GGA-PBEsol run on alpha-tellurium(IV) oxide, (001) face, 9.3 Å film finished: surface energy γ = 0.63 J m-2
GGA-PBEsol run on Y2Sc2InN5 (I4mm) finished: lowest optical phonon frequency at Γ (imaginary shown as negative) = -83.91 cm-1
GGA-PBE run on CaMn2O4 (Fddd), Ni substituting for Mn, 1 in 8 finished: cell spin magnetic moment = 1 μ_B, largest single-site spin moment (m_max) = 3.504 μ_B
GGA-PBEsol run on CuPt-ordered InP0.5As0.5, (11-20) face, 6.3 Å film finished: E_vac − E_VBM = 5.06 eV